First-principles data

## trigonal RbNiO₆I [P312], 6 GPa
LDA results
mean atomic volume: 13.7 Å^3/atom